First-principles data

Gd2SbI2 in P-3m1
functional: r2SCAN+rVV10
intensity reflection coefficient at 450 nm: 19 %
intensity reflection coefficient at 550 nm: 32 %
intensity reflection coefficient at 633 nm: 32 %
intensity reflection coefficient at 650 nm: 29 %

orthorhombic HfRh intermetallic in Pnma
functional: r2SCAN
intensity reflection coefficient at 450 nm: 49 %
intensity reflection coefficient at 550 nm: 47 %
intensity reflection coefficient at 633 nm: 49 %
intensity reflection coefficient at 650 nm: 50 %

Ti2Pd3Pt in Cmmm
functional: r2SCAN
intensity reflection coefficient at 450 nm: 56 %
intensity reflection coefficient at 550 nm: 56 %
intensity reflection coefficient at 633 nm: 55 %
intensity reflection coefficient at 650 nm: 55 %

hexagonal Zr3PtCu2Al3 intermetallic in P-62m
functional: r2SCAN
intensity reflection coefficient at 450 nm: 52 %
intensity reflection coefficient at 550 nm: 53 %
intensity reflection coefficient at 633 nm: 54 %
intensity reflection coefficient at 650 nm: 54 %

tetragonal barium gallium aluminum germanide Ba2GaAl4Ge3 in P-4m2
functional: r2SCAN
intensity reflection coefficient at 450 nm: 56 %
intensity reflection coefficient at 550 nm: 57 %
intensity reflection coefficient at 633 nm: 54 %
intensity reflection coefficient at 650 nm: 54 %

tetragonal Ti2Ru intermetallic in I4/mmm
functional: r2SCAN
intensity reflection coefficient at 450 nm: 60 %
intensity reflection coefficient at 550 nm: 58 %
intensity reflection coefficient at 633 nm: 58 %
intensity reflection coefficient at 650 nm: 57 %

hexagonal titanium copper silicide Ti3Cu4Si2 in P-62m
functional: r2SCAN
intensity reflection coefficient at 450 nm: 47 %
intensity reflection coefficient at 550 nm: 57 %
intensity reflection coefficient at 633 nm: 58 %
intensity reflection coefficient at 650 nm: 58 %

SrYIn in P4/nmm
functional: r2SCAN
intensity reflection coefficient at 450 nm: 51 %
intensity reflection coefficient at 550 nm: 47 %
intensity reflection coefficient at 633 nm: 42 %
intensity reflection coefficient at 650 nm: 44 %

BaAg2SnTe4 in I222
functional: r2SCAN+rVV10
intensity reflection coefficient at 450 nm: 32 %
intensity reflection coefficient at 550 nm: 37 %
intensity reflection coefficient at 633 nm: 33 %
intensity reflection coefficient at 650 nm: 33 %

YbTi2Al20 in Fd-3m
functional: r2SCAN
intensity reflection coefficient at 450 nm: 69 %
intensity reflection coefficient at 550 nm: 70 %
intensity reflection coefficient at 633 nm: 71 %
intensity reflection coefficient at 650 nm: 71 %

rhombohedral CoPdSn4 intermetallic in R-3m
functional: r2SCAN
intensity reflection coefficient at 450 nm: 55 %
intensity reflection coefficient at 550 nm: 50 %
intensity reflection coefficient at 633 nm: 61 %
intensity reflection coefficient at 650 nm: 62 %

rhombohedral Cu5Zn5Ga2 intermetallic in R-3m
functional: r2SCAN
intensity reflection coefficient at 450 nm: 61 %
intensity reflection coefficient at 550 nm: 59 %
intensity reflection coefficient at 633 nm: 61 %
intensity reflection coefficient at 650 nm: 61 %

antifluorite PRh2
functional: r2SCAN
intensity reflection coefficient at 450 nm: 59 %
intensity reflection coefficient at 550 nm: 49 %
intensity reflection coefficient at 633 nm: 49 %
intensity reflection coefficient at 650 nm: 49 %

orthorhombic Cr5Rh intermetallic in Cmmm
functional: r2SCAN
intensity reflection coefficient at 450 nm: 50 %
intensity reflection coefficient at 550 nm: 51 %
intensity reflection coefficient at 633 nm: 55 %
intensity reflection coefficient at 650 nm: 55 %

tetragonal magnesium manganese gold nitride MgMn2AuN in P4/mmm
functional: r2SCAN
intensity reflection coefficient at 450 nm: 42 %
intensity reflection coefficient at 550 nm: 45 %
intensity reflection coefficient at 633 nm: 46 %
intensity reflection coefficient at 650 nm: 46 %

orthorhombic N2SiTi4 in Cmcm
functional: r2SCAN
intensity reflection coefficient at 450 nm: 43 %
intensity reflection coefficient at 550 nm: 51 %
intensity reflection coefficient at 633 nm: 55 %
intensity reflection coefficient at 650 nm: 55 %

tetragonal Au6Zn intermetallic in P4/mmm
functional: r2SCAN
intensity reflection coefficient at 450 nm: 51 %
intensity reflection coefficient at 550 nm: 70 %
intensity reflection coefficient at 633 nm: 80 %
intensity reflection coefficient at 650 nm: 82 %

tetragonal Zr5AuZn4 intermetallic in P4/mmm
functional: r2SCAN
intensity reflection coefficient at 450 nm: 50 %
intensity reflection coefficient at 550 nm: 55 %
intensity reflection coefficient at 633 nm: 56 %
intensity reflection coefficient at 650 nm: 56 %

CaNi3PtB in P6/mmm
functional: r2SCAN
intensity reflection coefficient at 450 nm: 50 %
intensity reflection coefficient at 550 nm: 52 %
intensity reflection coefficient at 633 nm: 54 %
intensity reflection coefficient at 650 nm: 54 %

tetragonal AgAu5Bi intermetallic in P4/mmm
functional: r2SCAN
intensity reflection coefficient at 450 nm: 62 %
intensity reflection coefficient at 550 nm: 72 %
intensity reflection coefficient at 633 nm: 75 %
intensity reflection coefficient at 650 nm: 75 %

orthorhombic YNiZn2 intermetallic in Cmcm
functional: r2SCAN
intensity reflection coefficient at 450 nm: 55 %
intensity reflection coefficient at 550 nm: 62 %
intensity reflection coefficient at 633 nm: 65 %
intensity reflection coefficient at 650 nm: 66 %

cubic barium gallium niobium oxide Ba4GaNb3O12 in Im-3m
functional: r2SCAN
intensity reflection coefficient at 450 nm: 13 %
intensity reflection coefficient at 550 nm: 10 %
intensity reflection coefficient at 633 nm: 6 %
intensity reflection coefficient at 650 nm: 5 %

orthorhombic rhodium silicide Rh3Si4 in Pnma
functional: r2SCAN
intensity reflection coefficient at 450 nm: 46 %
intensity reflection coefficient at 550 nm: 45 %
intensity reflection coefficient at 633 nm: 47 %
intensity reflection coefficient at 650 nm: 47 %

orthorhombic Ag2ZnGa2 intermetallic in Cmc2_1
functional: r2SCAN
intensity reflection coefficient at 450 nm: 73 %
intensity reflection coefficient at 550 nm: 71 %
intensity reflection coefficient at 633 nm: 73 %
intensity reflection coefficient at 650 nm: 74 %

cubic NbWMoMn intermetallic in F-43m
functional: r2SCAN
intensity reflection coefficient at 450 nm: 63 %
intensity reflection coefficient at 550 nm: 59 %
intensity reflection coefficient at 633 nm: 63 %
intensity reflection coefficient at 650 nm: 64 %

orthorhombic Mg8IrPd2 intermetallic in Immm
functional: r2SCAN
intensity reflection coefficient at 450 nm: 57 %
intensity reflection coefficient at 550 nm: 59 %
intensity reflection coefficient at 633 nm: 66 %
intensity reflection coefficient at 650 nm: 67 %

tetragonal B2Ru5SbSc2 in P4/mbm
functional: r2SCAN
intensity reflection coefficient at 450 nm: 48 %
intensity reflection coefficient at 550 nm: 43 %
intensity reflection coefficient at 633 nm: 42 %
intensity reflection coefficient at 650 nm: 42 %

orthorhombic Ca4PdAl3 intermetallic in Pmm2
functional: r2SCAN
intensity reflection coefficient at 450 nm: 61 %
intensity reflection coefficient at 550 nm: 60 %
intensity reflection coefficient at 633 nm: 62 %
intensity reflection coefficient at 650 nm: 63 %

orthorhombic BaIrZn2 intermetallic in Cmcm
functional: r2SCAN
intensity reflection coefficient at 450 nm: 49 %
intensity reflection coefficient at 550 nm: 53 %
intensity reflection coefficient at 633 nm: 55 %
intensity reflection coefficient at 650 nm: 54 %

monoclinic PS2SnY4 in P2/m
functional: r2SCAN
intensity reflection coefficient at 450 nm: 33 %
intensity reflection coefficient at 550 nm: 31 %
intensity reflection coefficient at 633 nm: 32 %
intensity reflection coefficient at 650 nm: 33 %

hexagonal SrPt3Cu2 intermetallic in P6/mmm
functional: r2SCAN
intensity reflection coefficient at 450 nm: 56 %
intensity reflection coefficient at 550 nm: 62 %
intensity reflection coefficient at 633 nm: 62 %
intensity reflection coefficient at 650 nm: 63 %

Ba2AgAuSb2 in P-6m2
functional: r2SCAN+rVV10
intensity reflection coefficient at 450 nm: 42 %
intensity reflection coefficient at 550 nm: 52 %
intensity reflection coefficient at 633 nm: 50 %
intensity reflection coefficient at 650 nm: 49 %